Simulation summary

Calcium replacing yttrium (site 2 of 2) in YPtAs [P63/mmc] (6.25% Ca) was studied in DFT-PBEsol, where its density of states N(E) averaged over approximately EF ± 0.4 eV equals 0.272 states/eV per atom.

Within DFT (LDA), CrIr5 [Amm2] is found to have a density of states N(E) averaged over approximately EF ± 0.4 eV of 0.931 states/eV per atom.

Within HSEsol, WCoPt [Imm2] is found to have a density of states N(E) averaged over approximately EF ± 0.4 eV of 0.497 states/eV per atom.

Within hybrid DFT (HSE06), S substituting for N (next to 2 Hf, 2 Ta and 2 Zr) in HfZr3Ta2N6 [Cm] (1 in 18) is found to have a density of states N(E) averaged over approximately EF ± 0.4 eV of 0.282 states/eV per atom.

IrCoZn6 [Pmm2] was studied in r2SCAN+rVV10+SOC, where its density of states N(E) averaged over approximately EF ± 0.4 eV equals 0.413 states/eV per atom.

A neutral molybdenum antisite on the vanadium site (next to 4 Mo and 4 V) in V5Mo4 [I4/mmm] (27-atom cell) was studied in DFT-PBEsol, where its density of states N(E) averaged over approximately EF ± 0.4 eV equals 0.824 states/eV per atom.

Indium replacing tin (site 1 of 2) in Ta2Sn3Se10 [P-1] (1 in 6) was studied in rVV10, where its density of states N(E) averaged over approximately EF ± 0.4 eV equals 0.340 states/eV per atom.

Within hybrid DFT (HSE06), a neutral selenium vacancy defect (next to 4 In) in ordered Sn0.5Ge0.5In2Se4 [R3m] (28-atom cell) is found to have a density of states N(E) averaged over approximately EF ± 0.4 eV of 0.053 states/eV per atom.

Manganese replacing tungsten in hexagonal WC (1 in 18) was studied in AM05, where its density of states N(E) averaged over approximately EF ± 0.4 eV equals 0.163 states/eV per atom.

Within DFT (r2SCAN), neutral hydrogen at an interstitial site in CrAl8 [I4/mmm] (27-atom cell) is found to have a density of states N(E) averaged over approximately EF ± 0.4 eV of 0.421 states/eV per atom, an electron spin polarization in an energy window around EF of 4.02 %, a total spin magnetic moment of the cell of 9.849 μB and a maximum local spin moment of 3.133 μB.

Within BEEF-vdW, FePdNi2B2 [Fmm2] is found to have a density of states N(E) averaged over approximately EF ± 0.4 eV of 0.752 states/eV per atom, an electron spin polarization in an energy window around EF of -33.01 % and a maximum local spin moment of 2.197 μB.

Fe substituting for Mn in MnTe2 [Pa-3] (1 in 8) was studied in DFT-PBEsol (remark: doubtful), where its density of states N(E) averaged over approximately EF ± 0.4 eV equals 0.829 states/eV per atom, its electron spin polarization in an energy window around EF equals -65.75 %, its total spin magnetic moment of the cell equals 7.625 μB and its maximum local spin moment equals 1.444 μB.

Within DFT-PBEsol, Sb substituting for Rh in Ca3CoRhO6 [R-3c] (1 in 4) (remark: doubtful: the run may have ended in a false, metastable or unconverged electronic or spin state) is found to have a density of states N(E) averaged over approximately EF ± 0.4 eV of 0.366 states/eV per atom and an electron spin polarization in an energy window around EF of -83.03 %.

Within DFT-PBEsol, Zn substituting for Al in NiCu5Al2 [Fddd] (1 in 8) is found to have a density of states N(E) averaged over approximately EF ± 0.4 eV of 0.380 states/eV per atom.

Within r2SCAN+SOC, selenium replacing sulfur (site 2 of 3) in Sc5GeS5 [C2/m] (1 in 20) is found to have a density of states N(E) averaged over approximately EF ± 0.4 eV of 0.224 states/eV per atom.

Within HSE12s, a neutral Co-on-Fe antisite (next to 6 Fe) in Nb3Fe7CoAl [P3m1] (36-atom cell) (remark: not the ground state) is found to have a density of states N(E) averaged over approximately EF ± 0.4 eV of 0.464 states/eV per atom, an electron spin polarization in an energy window around EF of 14.23 %, a total spin magnetic moment of the cell of 58.87 μB and a maximum local spin moment of 3.301 μB.

FeGeO3 clinopyroxene [C2/c] was studied in TASK, where its density of states N(E) averaged over approximately EF ± 0.4 eV equals 0.140 states/eV per atom, its electron spin polarization in an energy window around EF equals -94.41 % and its maximum local spin moment equals 3.752 μB.

Within hybrid DFT (HSE06), TiTaMoAl [P4mm] is found to have a density of states N(E) averaged over approximately EF ± 0.4 eV of 0.381 states/eV per atom.

Within HISS, a neutral rhodium vacancy defect (site 4 of 4) in Ti2IrRh9 [P4/mmm] (48-atom cell) is found to have a density of states N(E) averaged over approximately EF ± 0.4 eV of 0.518 states/eV per atom.

A neutral gallium antisite on the hafnium site (site 1 of 2) in Hf4GaSnN2 [P-6m2] (32-atom cell) was studied in DFT (r2SCAN), where its density of states N(E) averaged over approximately EF ± 0.4 eV equals 0.353 states/eV per atom.

Zr2Ni2GeSb [I-42d] was studied in DFT-PBEsol, where its density of states N(E) averaged over approximately EF ± 0.4 eV equals 0.397 states/eV per atom.

Within DFT-PBEsol, a neutral tin antisite on the zinc site (site 1 of 3) in Ba2Zn4AlSn3 [P-4m2] (30-atom cell) is found to have a density of states N(E) averaged over approximately EF ± 0.4 eV of 0.285 states/eV per atom.

Chromium replacing iron in NbFeB4 [P6/mmm] (1 in 4) was studied in DFT (r2SCAN) (remark: doubtful: it relaxed to a cell whose proportions differ from the given one's by over 8%), where its density of states N(E) averaged over approximately EF ± 0.4 eV equals 0.314 states/eV per atom, its electron spin polarization in an energy window around EF equals -24.67 %, its total spin magnetic moment of the cell equals 9.405 μB and its maximum local spin moment equals 2.457 μB.

Sc2FeCo3 [R-3m] was studied in DFT (r2SCAN), where its density of states N(E) averaged over approximately EF ± 0.4 eV equals 0.693 states/eV per atom, its electron spin polarization in an energy window around EF equals -43.69 % and its maximum local spin moment equals 2.601 μB.

Within rMS-RPBEl, neutral interstitial cesium in CsRbHgF6 [P3m1] (27-atom cell) is found to have a density of states N(E) averaged over approximately EF ± 0.4 eV of 0.564 states/eV per atom.

Within DFT-PBEsol, Hf2V3Pt [R-3m] is found to have a density of states N(E) averaged over approximately EF ± 0.4 eV of 0.870 states/eV per atom.

A neutral silver vacancy defect in Ag6InGa8 [R-3] (30-atom cell) was studied in r2SCAN+D3(BJ), where its density of states N(E) averaged over approximately EF ± 0.4 eV equals 0.282 states/eV per atom.

Within hybrid DFT (HSE06), a neutral oxygen vacancy defect (next to 2 Fe) in Pb2FeNbO6 [Amm2] (30-atom cell) (remark: not the ground state) is found to have a density of states N(E) averaged over approximately EF ± 0.4 eV of 0.005 states/eV per atom, a total spin magnetic moment of the cell of 13 μB and a maximum local spin moment of 4.058 μB.

Within DFT-PBEsol, sulfur replacing selenium in La5GaSe4 [I4/m] (1 in 12) is found to have a density of states N(E) averaged over approximately EF ± 0.4 eV of 0.515 states/eV per atom.

Aluminum replacing nickel (next to 4 Ni and 8 Pt) in HfPt4Ni3 [C2/m] (1 in 12) was studied in DFT (r2SCAN), where its density of states N(E) averaged over approximately EF ± 0.4 eV equals 0.707 states/eV per atom, its electron spin polarization in an energy window around EF equals -39.63 %, its total spin magnetic moment of the cell equals 9.416 μB and its maximum local spin moment equals 0.977 μB.

Within SOGGA, ordered Hf3Co2Si0.5Ge2.5 [Cm] is found to have a density of states N(E) averaged over approximately EF ± 0.4 eV of 0.642 states/eV per atom and a ΔH_mix relative to Hf3Co2Si3 (Cmcm) and Hf3Co2Ge3 (Cmcm) of -9.869 meV atom⁻¹.

Within DFT (r2SCAN), a neutral boron vacancy defect (next to 2 B) in W3RhB3 [Cmcm] (42-atom cell) is found to have a density of states N(E) averaged over approximately EF ± 0.4 eV of 0.420 states/eV per atom.